We ran r2SCAN+rVV10 on a parallel bilayer of MgCl2 on GaS with its upper layer shifted 5/6 of the cell's long diagonal from AbbA AbC stacking (stacking letters from the bottom up, uppercase anions and lowercase cations, common strained lattice, AbbA BcA at a shift of 1/3) (remark: not checked against measurements) and found that its total energy with respect to AbbA BcA stacking is 32.25 meV per unit cell, its interlayer distance between facing atomic planes is 3.512 Å and its potential step ΔV (upper minus lower vacuum) is 53.9 mV.
We ran optB86b-vdW on a bilayer of PtSSe (Se-Pt-S from the bottom) on GaS in AbbA CaB stacking (sites lettered from the bottom, anions in capitals, strained to a common lattice) (remark: not checked against measurements; sensitive to the choice of valence shells) and found that its total energy with respect to AbbA BcA stacking is -6.60 meV per unit cell and its interlayer distance between facing atomic planes is 3.097 Å.